compound  case  functional  remark  result
tetragonal (P42/nmc) HfO2 with Ce on 6.25% of the cation sites  clamped to the polar phase's (111) plane at -3% biaxial strain, in its own lowest orientation, one quasi-random Hf30Ce2O64 cell  r2SCAN+rVV10  the tetragonal cell is distorted, and is tetragonal only on average  mean Bader net atomic charge on cerium 2.41 e; mean Bader net atomic charge on hafnium 2.72 e; mean Bader net atomic charge on oxygen -1.35 e
tetragonal P42/nmc ZrO2 with Ce substituting 6.25% of the cations  Zr30Ce2O64 SQS supercell, one configuration, matched to the polar phase's (111) plane at +3% biaxial strain, own lowest-energy orientation  r2SCAN+rVV10  the tetragonal cell is distorted, and is tetragonal only on average  mean Bader net atomic charge on cerium 2.42 e; mean Bader net atomic charge on zirconium 2.69 e; mean Bader net atomic charge on oxygen -1.34 e